Relaxed structures from a DFT study of these cases:
- the reaction Cu(PEt3)* + PEt3(g) → Cu(PEt3)2* at a top Cu atom (originally bonded to 4 Cl) on CuCl2(001)
- the reaction Cu(PEt3)2* + 2 Cl* → Cu vacancy + CuCl2(PEt3)2(g) at a top Cu atom (originally bonded to 4 Cl) on CuCl2(001)
- the reaction Cu* + 2 Cl* → Cu vacancy + CuCl2(g) at a top Cu atom (originally bonded to 4 Cl) on CuCl2(001)
- the reaction Cu* + 2 Cl* + 2 PEt3(g) → Cu vacancy + CuCl2(PEt3)2(g) at a top Cu atom (originally bonded to 4 Cl) on CuCl2(001)
- the etch reaction CuCl2(s) + 2 PEt3(g) → CuCl2(PEt3)2(g) of bulk CuCl2 (C2/m)
- a top Cu atom (originally bonded to 4 Cl) carrying 1 PEt3 on CuCl2(001)
- a top Cu atom (originally bonded to 4 Cl) carrying 2 PEt3 on CuCl2(001)

They can include metastable forms and reference structures, such as a clean host or a free molecule. Learned potentials proposed many of the starting structures, and made any amorphous part.

A slab (C12Cl60Cu30H30P2, net moment 2 μB), relaxed in r2SCAN+rVV10 with the first 30 atoms held:
134
Lattice="13.0369 0 0 -2.5868 12.7777 0 0 0 27.5" pbc="T T F"
Cl 9.778 0.508 6
Cl 6.129 1.36 6
Cl 2.48 2.212 6.001
Cl 11.868 3.064 6
Cl 8.219 3.916 6
Cl 4.57 4.767 6.001
Cl 0.921 5.619 6
Cl 10.309 6.471 6
Cl 6.66 7.323 6.001
Cl 3.011 8.175 6
Cl -0.638 9.027 6
Cl 8.75 9.879 6
Cl 5.101 10.73 6
Cl 1.452 11.582 6
Cl -2.197 12.434 6.001
Cu 4.473 0.582 7.36
Cu 0.824 1.434 7.36
Cu 10.212 2.286 7.36
Cu 6.563 3.138 7.36
Cu 2.914 3.989 7.36
Cu -0.735 4.841 7.36
Cu 8.653 5.693 7.36
Cu 5.004 6.545 7.36
Cu 1.355 7.397 7.36
Cu 10.743 8.249 7.36
Cu 7.094 9.1 7.36
Cu 3.445 9.952 7.36
Cu -0.204 10.804 7.36
Cu 9.184 11.656 7.36
Cu 5.535 12.508 7.36
Cl 12.203 0.658 8.718
Cl 8.557 1.508 8.716
Cl 4.903 2.363 8.715
Cl 1.254 3.209 8.719
Cl 10.643 4.066 8.718
Cl 6.994 4.912 8.717
Cl 3.35 5.77 8.719
Cl -0.295 6.607 8.722
Cl 9.097 7.472 8.718
Cl 5.448 8.315 8.725
Cl 1.794 9.174 8.72
Cl -1.857 10.025 8.72
Cl 7.529 10.878 8.717
Cl 3.877 11.73 8.715
Cl 0.227 12.583 8.713
Cl 4.918 0.191 11.657
Cl 1.284 1.041 11.708
Cl 10.648 1.955 11.712
Cl 7.007 2.792 11.702
Cl 3.352 3.594 11.743
Cl -0.295 4.471 11.743
Cl 9.013 5.432 11.747
Cl 11.396 7.813 11.7
Cl 0.309 10.407 11.685
Cl 9.672 11.256 11.717
Cl 5.962 12.175 11.681
Cl 1.894 6.966 11.806
Cl 7.735 8.636 11.775
Cl 3.883 9.565 11.75
Cl 5.452 6.058 11.861
Cu 9.362 7.357 12.811
Cu 7.218 4.736 12.94
Cu 12.656 0.269 13.05
Cu 5.342 1.969 12.979
Cu 1.662 2.843 13.038
Cu -1.373 9.646 13.003
Cu 7.926 10.499 13.011
Cu 0.703 12.18 13.022
Cu 8.995 1.146 13.06
Cu 11.075 3.704 13.093
Cu 3.776 5.393 13.137
Cu 0.126 6.276 13.085
Cu 2.274 8.79 13.106
Cu 4.464 11.244 13.159
Cl 6.231 9.935 14.344
Cl 7.327 0.38 14.426
Cl 3.75 1.153 14.406
Cl 0.059 2.03 14.442
Cl 5.772 3.715 14.418
Cl 2.083 4.569 14.449
Cl 11.51 5.475 14.45
Cl 10.016 8.843 14.367
Cl -0.927 11.396 14.409
Cl 8.415 12.293 14.399
Cl 9.456 2.887 14.458
Cl 0.652 7.992 14.499
Cl 2.713 10.54 14.501
Cl 7.807 6.118 14.711
Cl 4.289 6.856 14.849
H 7.721 8.628 15.807
H 3.911 3.194 16.124
Cu 5.896 5.9 16.194
H 4.819 9.188 16.312
H 6.837 2.44 16.463
C 7.827 8.559 16.887
H 8.506 4.233 17.108
H 8.641 7.852 17.069
H 9.075 10.288 17.081
C 3.958 3.319 17.204
H 7.364 10.659 17.163
H 3.185 4.056 17.441
C 4.935 8.948 17.369
C 6.868 2.853 17.472
H 3.293 7.532 17.46
P 6.309 7.753 17.484
C 8.119 9.936 17.473
H 4.419 1.231 17.585
H 2.709 1.625 17.615
H 9.008 2.632 17.624
P 5.554 4.121 17.592
C 8.257 3.407 17.777
H 2.841 9.198 17.776
C 3.699 1.987 17.899
H 5.27 9.861 17.872
C 3.616 8.452 17.951
H 6.607 2.046 18.164
H 8.182 9.93 18.564
H 8.338 3.753 18.81
H 3.73 2.066 18.988
H 3.679 8.28 19.028
H 8.127 6.05 19.066
H 3.914 5.945 19.254
C 6.602 7.594 19.288
C 5.431 4.383 19.407
H 8.769 7.646 19.413
C 7.948 6.965 19.635
H 6.306 4.947 19.727
H 5.773 7.038 19.725
H 6.536 8.609 19.694
H 3.286 4.384 19.752
H 5.52 3.394 19.868
C 4.136 5.059 19.85
H 7.997 6.718 20.697
H 4.198 5.363 20.896

A slab (C12Cl60Cu30H30P2, net moment 2 μB), relaxed in r2SCAN+rVV10 with the first 30 atoms held:
134
Lattice="13.0369 0 0 -2.5868 12.7777 0 0 0 27.5" pbc="T T F"
Cl 9.778 0.508 6
Cl 6.129 1.36 6
Cl 2.48 2.212 6.001
Cl 11.868 3.064 6
Cl 8.219 3.916 6
Cl 4.57 4.767 6.001
Cl 0.921 5.619 6
Cl 10.309 6.471 6
Cl 6.66 7.323 6.001
Cl 3.011 8.175 6
Cl -0.638 9.027 6
Cl 8.75 9.879 6
Cl 5.101 10.73 6
Cl 1.452 11.582 6
Cl -2.197 12.434 6.001
Cu 4.473 0.582 7.36
Cu 0.824 1.434 7.36
Cu 10.212 2.286 7.36
Cu 6.563 3.138 7.36
Cu 2.914 3.989 7.36
Cu -0.735 4.841 7.36
Cu 8.653 5.693 7.36
Cu 5.004 6.545 7.36
Cu 1.355 7.397 7.36
Cu 10.743 8.249 7.36
Cu 7.094 9.1 7.36
Cu 3.445 9.952 7.36
Cu -0.204 10.804 7.36
Cu 9.184 11.656 7.36
Cu 5.535 12.508 7.36
Cl 12.2 0.654 8.716
Cl 8.552 1.512 8.715
Cl 4.903 2.356 8.717
Cl 1.26 3.215 8.72
Cl 10.644 4.06 8.719
Cl 7 4.921 8.715
Cl 3.352 5.762 8.722
Cl -0.289 6.616 8.719
Cl 9.093 7.471 8.719
Cl 5.45 8.315 8.724
Cl 1.793 9.169 8.721
Cl -1.858 10.027 8.716
Cl 7.529 10.875 8.72
Cl 3.882 11.726 8.717
Cl 0.224 12.584 8.713
Cl 4.911 0.205 11.657
Cl 1.273 1.042 11.707
Cl 10.656 1.977 11.719
Cl 6.993 2.822 11.713
Cl -0.278 4.487 11.737
Cl 9.058 5.464 11.71
Cl -1.563 7.831 11.66
Cl 0.328 10.438 11.685
Cl 9.618 11.281 11.739
Cl 5.977 12.2 11.69
Cl 3.381 3.599 11.79
Cl 1.934 6.976 11.836
Cl 7.614 8.667 11.843
Cl 3.912 9.573 11.769
Cl 5.478 6.052 11.909
Cu 9.395 7.497 12.569
Cu 7.261 4.739 12.92
Cu 5.329 1.984 12.993
Cu 1.658 2.832 13.041
Cu -1.337 9.656 12.993
Cu 0.724 12.203 13.045
Cu 12.655 0.289 13.068
Cu 8.995 1.173 13.06
Cu 11.092 3.744 13.088
Cu 0.177 6.252 13.12
Cu 2.299 8.812 13.122
Cu 7.886 10.539 13.08
Cu 3.819 5.405 13.209
Cu 4.457 11.276 13.163
Cl 9.999 8.865 14.272
Cl 7.31 0.431 14.405
Cl 3.73 1.186 14.428
Cl 2.045 4.6 14.428
Cl 6.189 10.027 14.442
Cl -0.925 11.402 14.409
Cl 8.423 12.326 14.439
Cl 0.067 2.037 14.46
Cl 9.476 2.913 14.453
Cl 5.831 3.682 14.514
Cl 11.543 5.486 14.467
Cl 0.668 8.01 14.509
Cl 2.692 10.581 14.489
Cl 7.835 6.051 14.699
Cl 4.398 6.749 14.982
H 7.378 8.618 15.865
Cu 6.113 5.514 16.186
H 5.571 1.874 16.434
H 3.321 3.525 16.356
H 8.805 7.883 16.54
H 7.927 2.682 16.75
C 7.872 8.382 16.808
H 8.805 10.291 17.009
H 3.996 8.212 17.128
H 5.174 9.504 17.06
H 2.994 5.855 17.191
H 7.727 1.054 17.365
C 5.916 2.218 17.411
C 3.48 3.756 17.412
C 7.429 2.091 17.519
H 9.66 5.991 17.513
P 5.28 3.92 17.63
H 1.632 4.84 17.635
P 6.878 7.109 17.638
C 8.138 9.658 17.598
C 4.641 8.839 17.741
C 2.697 5.004 17.804
H 7.225 10.228 17.768
H 8.613 4.634 17.875
H 3.156 2.876 17.976
H 5.408 1.598 18.156
C 9.083 5.517 18.308
H 4.009 9.45 18.388
H 7.8 2.405 18.498
C 5.594 8.001 18.59
H 8.62 9.471 18.561
H 2.835 5.261 18.857
C 8.043 6.466 18.898
H 9.783 5.188 19.077
H 5.039 7.267 19.18
H 8.525 7.348 19.334
H 6.143 8.628 19.302
C 5.508 4.207 19.433
H 6.579 4.104 19.622
H 5.253 5.247 19.643
H 7.477 5.992 19.7
H 4.965 2.23 20.182
H 3.643 3.397 20.215
C 4.718 3.278 20.351
H 4.948 3.505 21.393

A slab (C12Cl60Cu30H30P2, net moment 30 μB), relaxed in r2SCAN+rVV10 with the first 30 atoms held:
134
Lattice="13.0369 0 0 -2.5868 12.7777 0 0 0 27.5" pbc="T T F"
Cl 9.778 0.508 6
Cl 6.129 1.36 6
Cl 2.48 2.212 6.001
Cl 11.868 3.064 6
Cl 8.219 3.916 6
Cl 4.57 4.767 6.001
Cl 0.921 5.619 6
Cl 10.309 6.471 6
Cl 6.66 7.323 6.001
Cl 3.011 8.175 6
Cl -0.638 9.027 6
Cl 8.75 9.879 6
Cl 5.101 10.73 6
Cl 1.452 11.582 6
Cl -2.197 12.434 6.001
Cu 4.473 0.582 7.36
Cu 0.824 1.434 7.36
Cu 10.212 2.286 7.36
Cu 6.563 3.138 7.36
Cu 2.914 3.989 7.36
Cu -0.735 4.841 7.36
Cu 8.653 5.693 7.36
Cu 5.004 6.545 7.36
Cu 1.355 7.397 7.36
Cu 10.743 8.249 7.36
Cu 7.094 9.1 7.36
Cu 3.445 9.952 7.36
Cu -0.204 10.804 7.36
Cu 9.184 11.656 7.36
Cu 5.535 12.508 7.36
Cl 12.201 0.658 8.719
Cl 8.56 1.504 8.725
Cl 4.911 2.359 8.721
Cl 1.253 3.212 8.718
Cl 10.644 4.064 8.723
Cl 7.004 4.911 8.716
Cl 3.339 5.769 8.71
Cl -0.297 6.614 8.714
Cl 9.087 7.474 8.722
Cl 5.445 8.316 8.725
Cl 1.789 9.174 8.718
Cl -1.868 10.037 8.711
Cl 7.526 10.878 8.72
Cl 3.882 11.728 8.721
Cl 0.225 12.59 8.713
Cl 11.352 7.902 11.55
Cl 0.268 10.568 11.627
Cl 4.902 0.31 11.748
Cl 1.14 1.1 11.747
Cl 3.251 3.6 11.73
Cl 5.42 5.967 11.674
Cl 10.538 2.034 11.827
Cl -0.393 4.534 11.769
Cl 8.887 5.52 11.845
Cl 1.795 7.072 11.765
Cl 3.832 9.713 11.787
Cl 9.437 11.372 11.768
Cl 7.016 2.848 11.87
Cl 7.424 8.75 11.9
Cl 5.94 12.213 11.871
Cu 9.264 7.607 12.484
Cu -1.395 9.748 12.877
Cu 3.756 5.432 13.018
Cu 0.639 12.303 13.045
Cu 12.536 0.334 13.132
Cu 5.286 2.068 13.114
Cu 1.593 2.888 13.084
Cu 7.09 4.887 13.107
Cu 0.039 6.354 13.059
Cu 2.234 8.865 13.116
Cu 8.858 1.288 13.173
Cu 10.989 3.808 13.17
Cu 7.795 10.547 13.211
Cu 4.342 11.364 13.252
Cl 9.953 8.958 14.133
Cl 4.176 7.291 14.33
Cl 2.07 4.691 14.423
Cl 0.46 8.162 14.39
Cl -1.028 11.468 14.362
Cl 3.621 1.258 14.471
Cl -0.021 2.115 14.495
Cl 5.658 3.805 14.518
Cl 11.471 5.587 14.492
Cl 2.602 10.624 14.542
Cl 7.274 0.434 14.582
Cl 9.372 3.027 14.568
Cl 8.364 12.32 14.565
Cl 6.181 9.914 14.722
Cl 7.512 6.441 14.821
H 2.287 6.988 15.94
Cu 5.75 7.636 16.015
H 8.413 9.895 16.241
H 3.984 4.711 16.396
H 9.2 8.351 16.42
C 2.346 7.196 17.004
C 8.718 9.154 16.979
H 2.218 8.278 17.097
H 6.351 4.851 17.28
H 8.539 5.735 17.27
C 4.19 4.996 17.43
H 0.279 6.792 17.391
H 5.048 10.575 17.404
H 6.598 11.384 17.39
H 1.29 5.364 17.501
P 4.065 6.818 17.49
H 10.592 10.067 17.468
P 7.199 8.41 17.636
H 5.553 3.358 17.744
C 1.249 6.428 17.735
C 5.536 4.441 17.878
H 3.376 4.592 18.041
H 9.8 6.728 17.982
C 9.681 9.765 17.99
C 5.883 10.878 18.039
C 8.875 6.194 18.2
H 9.266 10.659 18.457
H 1.287 6.545 18.82
C 7.817 7.123 18.794
H 9.965 9.064 18.778
C 6.511 9.686 18.755
H 5.513 11.601 18.768
H 5.731 4.65 18.933
H 9.109 5.397 18.908
H 3.715 9.335 19.042
H 6.957 6.541 19.129
C 4.047 7.187 19.299
H 5.793 9.199 19.414
H 7.342 10.006 19.391
H 2.283 8.438 19.509
H 5.071 7.166 19.675
H 8.207 7.645 19.675
C 3.36 8.505 19.654
H 3.531 6.349 19.78
H 3.54 8.759 20.7

A slab (C12Cl60Cu30H30P2, net moment 2 μB), relaxed in r2SCAN+rVV10 with the first 30 atoms held:
134
Lattice="13.0369 0 0 -2.5868 12.7777 0 0 0 27.5" pbc="T T F"
Cl 9.778 0.508 6
Cl 6.129 1.36 6
Cl 2.48 2.212 6.001
Cl 11.868 3.064 6
Cl 8.219 3.916 6
Cl 4.57 4.767 6.001
Cl 0.921 5.619 6
Cl 10.309 6.471 6
Cl 6.66 7.323 6.001
Cl 3.011 8.175 6
Cl -0.638 9.027 6
Cl 8.75 9.879 6
Cl 5.101 10.73 6
Cl 1.452 11.582 6
Cl -2.197 12.434 6.001
Cu 4.473 0.582 7.36
Cu 0.824 1.434 7.36
Cu 10.212 2.286 7.36
Cu 6.563 3.138 7.36
Cu 2.914 3.989 7.36
Cu -0.735 4.841 7.36
Cu 8.653 5.693 7.36
Cu 5.004 6.545 7.36
Cu 1.355 7.397 7.36
Cu 10.743 8.249 7.36
Cu 7.094 9.1 7.36
Cu 3.445 9.952 7.36
Cu -0.204 10.804 7.36
Cu 9.184 11.656 7.36
Cu 5.535 12.508 7.36
Cl 12.206 0.656 8.721
Cl 8.563 1.501 8.723
Cl 4.909 2.357 8.72
Cl 1.258 3.209 8.719
Cl 10.648 4.06 8.72
Cl 7.002 4.904 8.714
Cl 3.337 5.769 8.709
Cl -0.301 6.613 8.719
Cl 9.087 7.477 8.714
Cl 5.445 8.31 8.723
Cl 1.794 9.178 8.719
Cl -1.862 10.03 8.716
Cl 7.531 10.885 8.717
Cl 3.885 11.725 8.723
Cl 0.232 12.583 8.718
Cl 5.509 5.894 11.609
Cl 11.185 7.88 11.646
Cl 4.952 0.18 11.748
Cl 3.355 3.523 11.724
Cl -0.314 4.457 11.727
Cl 9.091 5.315 11.702
Cl 1.843 7.005 11.72
Cl 0.27 10.447 11.674
Cl 1.261 1.04 11.75
Cl 10.65 1.911 11.779
Cl 7.055 2.685 11.751
Cl 7.616 8.762 11.793
Cl 3.93 9.577 11.778
Cl 9.621 11.3 11.786
Cl 6.04 12.087 11.829
Cu 9.285 7.285 12.817
Cu 7.241 4.671 12.892
Cu 3.892 5.36 12.993
Cu 0.105 6.274 13.018
Cu -1.441 9.704 12.952
Cu 12.643 0.301 13.122
Cu 8.996 1.131 13.147
Cu 5.374 1.962 13.088
Cu 1.697 2.829 13.085
Cu 11.046 3.729 13.09
Cu 2.257 8.8 13.051
Cu 0.684 12.202 13.061
Cu 7.949 10.448 13.178
Cu 4.406 11.279 13.179
Cl 9.997 8.89 14.346
Cl 2.189 4.661 14.392
Cl 7.782 6.376 14.352
Cl 4.458 7.108 14.37
Cl 0.529 8.07 14.356
Cl -0.947 11.399 14.423
Cl 7.379 0.307 14.529
Cl 3.726 1.171 14.466
Cl 0.077 2.072 14.488
Cl 9.459 2.908 14.505
Cl 5.829 3.706 14.471
Cl 11.54 5.482 14.45
Cl 2.696 10.522 14.499
Cl 8.44 12.266 14.518
Cl 6.342 9.776 14.759
H 2.438 7.051 15.957
Cu 6 7.782 16.008
H 9.647 7.138 16.094
H 8.67 9.972 16.288
H 4.051 4.958 16.416
H 2.64 8.645 16.613
H 8.469 5.053 16.747
C 2.603 7.588 16.889
C 9.345 7 17.129
H 10.134 5.01 17.282
H 0.52 7.526 17.347
C 8.483 9.758 17.34
H 6.376 4.937 17.397
C 4.236 5.264 17.448
C 9.18 5.517 17.431
P 4.279 7.088 17.427
P 7.86 8.039 17.422
H 6.573 10.781 17.414
H 10.136 7.444 17.743
H 9.457 9.774 17.841
H 7.959 11.796 17.763
H 5.444 3.531 17.88
C 1.46 7.304 17.857
C 7.539 10.802 17.921
C 5.509 4.615 17.975
H 3.363 4.958 18.034
H 1.426 6.255 18.156
H 8.854 5.328 18.457
H 1.502 7.919 18.757
H 3.258 9.489 18.95
H 5.005 9.604 18.867
H 5.686 4.85 19.027
H 7.381 10.67 18.994
C 4.269 7.58 19.193
C 7.578 7.782 19.221
H 7.199 6.765 19.343
C 4.183 9.093 19.37
H 6.777 8.459 19.517
H 3.399 7.088 19.638
H 5.144 7.167 19.689
H 9.593 7.288 19.896
H 9.206 9.007 19.997
C 8.799 8.002 20.112
H 4.212 9.365 20.427
H 8.519 7.878 21.159

A slab (C12Cl60Cu30H30P2, net moment 28 μB), relaxed in r2SCAN+rVV10 with the first 30 atoms held:
134
Lattice="13.0369 0 0 -2.5868 12.7777 0 0 0 27.5" pbc="T T F"
Cl 9.778 0.508 6
Cl 6.129 1.36 6
Cl 2.48 2.212 6.001
Cl 11.868 3.064 6
Cl 8.219 3.916 6
Cl 4.57 4.767 6.001
Cl 0.921 5.619 6
Cl 10.309 6.471 6
Cl 6.66 7.323 6.001
Cl 3.011 8.175 6
Cl -0.638 9.027 6
Cl 8.75 9.879 6
Cl 5.101 10.73 6
Cl 1.452 11.582 6
Cl -2.197 12.434 6.001
Cu 4.473 0.582 7.36
Cu 0.824 1.434 7.36
Cu 10.212 2.286 7.36
Cu 6.563 3.138 7.36
Cu 2.914 3.989 7.36
Cu -0.735 4.841 7.36
Cu 8.653 5.693 7.36
Cu 5.004 6.545 7.36
Cu 1.355 7.397 7.36
Cu 10.743 8.249 7.36
Cu 7.094 9.1 7.36
Cu 3.445 9.952 7.36
Cu -0.204 10.804 7.36
Cu 9.184 11.656 7.36
Cu 5.535 12.508 7.36
Cl 12.191 0.671 8.704
Cl 8.556 1.504 8.718
Cl 4.904 2.358 8.719
Cl 1.258 3.214 8.719
Cl 10.636 4.07 8.716
Cl 6.995 4.913 8.721
Cl 3.356 5.763 8.725
Cl -0.293 6.613 8.718
Cl 9.083 7.478 8.721
Cl 5.445 8.316 8.727
Cl 1.795 9.17 8.724
Cl -1.863 10.03 8.706
Cl 7.527 10.879 8.722
Cl 3.883 11.726 8.725
Cl 0.227 12.585 8.716
Cl 9.761 11.361 11.547
Cl 11.306 7.902 11.593
Cl 1.226 1.154 11.69
Cl 10.502 2.023 11.735
Cl 6.984 2.661 11.703
Cl 0.227 10.524 11.712
Cl 4.864 0.234 11.754
Cl 3.301 3.74 11.827
Cl -0.437 4.551 11.753
Cl 8.73 5.612 11.847
Cl 1.751 7.055 11.849
Cl 5.88 12.14 11.767
Cl 7.333 8.87 11.949
Cl 3.824 9.597 11.907
Cl 5.342 6.324 12.138
Cu 9.207 7.728 12.431
Cu 7.752 10.931 12.549
Cu 6.843 4.735 12.65
Cu 12.604 0.278 13.018
Cu -1.471 9.725 12.975
Cu 8.855 1.258 13.097
Cu 5.232 2.076 13.051
Cu 1.586 2.888 13.073
Cu 10.973 3.763 13.134
Cu -0.055 6.374 13.072
Cu 4.107 11.468 13.095
Cu 0.574 12.29 13.083
Cu 3.624 5.507 13.333
Cu 2.196 8.801 13.255
Cl 9.906 8.932 14.275
Cl 8.251 12.284 14.294
Cl -0.097 2.052 14.405
Cl 5.694 3.85 14.414
Cl 0.353 8.165 14.44
Cl -1.105 11.516 14.401
Cl 7.256 0.401 14.483
Cl 3.604 1.28 14.458
Cl 9.323 2.999 14.485
Cl 1.909 4.584 14.507
Cl 11.427 5.52 14.496
Cl 2.543 10.665 14.553
H 6.367 7.335 14.696
H 8.568 6.077 14.837
Cl 3.726 7.176 14.907
H 7.74 8.329 15.124
C 7.11 7.506 15.479
H 6.575 10.174 15.492
C 7.962 6.27 15.726
H 4.864 9.9 15.811
H 7.359 5.391 15.924
C 5.848 9.959 16.283
H 0.947 6.014 16.401
H 8.657 6.4 16.558
H 3.154 4.04 16.887
P 6.227 8.268 16.875
H 5.553 11.996 16.882
H 0.654 3.733 17.13
H 1.221 7.596 17.084
H 9.296 8.416 17.145
C 1.017 6.558 17.344
H 8.614 10.02 17.34
C 5.869 11.059 17.341
H -1.098 6.824 17.494
Cu 4.372 7.115 17.526
H 1.546 2.328 17.689
H 6.868 11.214 17.747
C 8.745 9.057 17.832
C 1.349 3.382 17.894
C 2.667 4.151 17.858
Cl 5.624 5.409 17.922
C -0.29 6.456 18.129
Cl 3.311 8.907 18.092
P 2.525 5.945 18.163
C 7.413 8.427 18.247
H 5.186 10.838 18.159
H -0.532 5.433 18.412
H 3.377 3.77 18.595
H 7.556 7.423 18.652
H 9.367 9.215 18.715
H 0.858 3.448 18.867
H -0.27 7.07 19.031
H 6.914 9.017 19.02
C 2.289 6.166 19.956
H 1.924 7.187 20.089
H 1.481 5.489 20.252
H 4.313 6.661 20.546
H 3.965 4.94 20.628
C 3.542 5.931 20.792
H 3.305 6.029 21.852

A molecule (C12Cl2CuH30P2, net moment 1 μB), relaxed in r2SCAN+rVV10:
47
C12Cl2CuH30P2
Cu -0.589 0.067 -0.098
Cl -1.234 -1.987 -0.775
Cl -0.963 2.232 0.41
P -0.64 -0.446 2.115
C -0.435 -2.2 2.589
C 0.938 -2.776 2.258
C -2.258 0.005 2.837
C -3.433 -0.715 2.182
C 0.558 0.501 3.133
C 1.899 0.733 2.441
H -0.656 -2.292 3.658
H -1.204 -2.745 2.038
H 1.728 -2.298 2.838
H 1.16 -2.65 1.197
H 0.965 -3.844 2.479
H -2.22 -0.191 3.914
H -2.345 1.085 2.695
H -4.375 -0.355 2.598
H -3.388 -1.793 2.339
H -3.445 -0.542 1.105
H 0.681 -0.015 4.091
H 0.08 1.462 3.335
H 2.574 1.293 3.088
H 1.748 1.309 1.527
H 2.39 -0.203 2.172
P 0.173 0.499 -2.195
C 0.876 2.156 -2.523
C 2.162 2.448 -1.759
C 1.41 -0.709 -2.809
C 2.385 -1.184 -1.735
C -1.19 0.366 -3.407
C -2.349 1.313 -3.114
H 1.026 2.254 -3.604
H 0.102 2.867 -2.225
H 2.979 1.801 -2.079
H 2.475 3.481 -1.922
H 2.01 2.313 -0.687
H 0.833 -1.559 -3.182
H 1.934 -0.265 -3.663
H 2.946 -0.359 -1.295
H 1.838 -1.684 -0.935
H 3.101 -1.894 -2.152
H -0.777 0.537 -4.407
H -1.524 -0.673 -3.353
H -2.048 2.359 -3.177
H -2.744 1.146 -2.111
H -3.157 1.154 -3.83

A molecule (C12Cl2CuH30P2, net moment 1 μB), relaxed in r2SCAN+rVV10:
47
C12Cl2CuH30P2
Cu 0.282 0.266 -0.317
Cl 1.184 2.043 0.765
Cl 0.018 -1.08 -2.086
P 1.61 -1.141 0.887
C 1.56 -2.945 0.542
C 2.374 -3.399 -0.665
C 3.376 -0.66 0.814
C 3.833 -0.211 -0.572
C 1.224 -1.05 2.674
C -0.158 -1.602 3.007
H 1.899 -3.458 1.45
H 0.507 -3.199 0.396
H 3.439 -3.216 -0.521
H 2.242 -4.471 -0.819
H 2.047 -2.885 -1.568
H 3.483 0.164 1.523
H 3.974 -1.498 1.189
H 3.674 -0.98 -1.327
H 3.28 0.677 -0.876
H 4.895 0.038 -0.559
H 2.005 -1.584 3.228
H 1.294 0.009 2.937
H -0.222 -2.673 2.81
H -0.929 -1.108 2.412
H -0.395 -1.443 4.06
P -1.533 1.543 -0.821
C -2.894 0.723 -1.726
C -3.564 -0.396 -0.935
C -1.047 2.929 -1.91
C -0.416 2.487 -3.226
C -2.318 2.402 0.6
C -2.342 1.59 1.891
H -3.619 1.489 -2.025
H -2.44 0.314 -2.63
H -4.085 -0.014 -0.056
H -2.824 -1.129 -0.61
H -4.296 -0.915 -1.555
H -1.933 3.552 -2.082
H -0.337 3.517 -1.324
H -0.102 3.358 -3.804
H -1.111 1.912 -3.838
H 0.458 1.859 -3.049
H -3.326 2.705 0.296
H -1.735 3.313 0.753
H -2.842 2.147 2.685
H -1.322 1.379 2.215
H -2.865 0.64 1.769
